Simulation summary

Formula; Symmetry; Method; Remark; Result
CaBi2SnO6; R3; r2SCAN meta-GGA; -; "electron mass (in the ab plane) 1.2 m_e; electron mass (along c) 0.71 m_e"
Ni2IrPdAl4; R-3m; r2SCAN meta-GGA; -; "electrons per atom (filled shells, Ni 3d) 9.0; band centre from the Fermi level (filled shells, Ni 3d) -2.21 eV; electrons per atom (filled shells, Ir 5d) 8.3; band centre from the Fermi level (filled shells, Ir 5d) -3.75 eV; electrons per atom (filled shells, Pd 4d) 9.4; band centre from the Fermi level (filled shells, Pd 4d) -4.48 eV"
Ag₆RuF₁₂; R3̄, No. 148; r2SCAN meta-GGA; -; largest spin moment within a sphere 1.34 μB
Cs₂NaPrF₆; Fm3̄m, No. 225; HSE06 hybrid DFT; 4f levels left out; calculated least direct gap 8.92 eV
C₁₀H₁₀BrClN₂OS; P1̄, No. 2; r2SCAN+rVV10; -; "electrons per atom (filled shells, Cl 3p) 5.2; band centre from the valence band top (filled shells, Cl 3p) -2.93 eV"
LaNiGa6; P4/mmm; r2SCAN meta-GGA; -; "field gradient Vzz (La) 5.08 ×10²¹ V/m²; field gradient's asymmetry (La) 0.00; quadrupole coupling size (La) 25.3 MHz; highest NQR line (La) 5.42 MHz; field gradient Vzz (Ni) -1.13 ×10²¹ V/m²; field gradient's asymmetry (Ni) 0.00"
FrAuH₂; R3̄m, No. 166; r2SCAN+rVV10; -; "mean Bader basin volume (Fr) 39.8 Å³; mean Bader basin volume (Au) 33.0 Å³; mean Bader basin volume (H) 9.8 Å³"
C₁₂H₁₄Br₂CuN₂; P2₁/c, No. 14; r2SCAN+rVV10; -; hole mass (along a) 4.9 m_e